{"compound": "a single Cl adatom on Pd(111)", "method": "PBEsol", "distance to the nearest Pd atom (at its lowest site) [Å]": 2.38, "height above the clean surface's outermost atom (at its lowest site) [Å]": 1.74, "Bader charge (at its lowest site) [e]": -0.32, "magnitude of its Hirshfeld spin moment (at its lowest site) [μB]": 0.00, "energy in the hcp hollow less that in the fcc hollow [eV]": 0.150}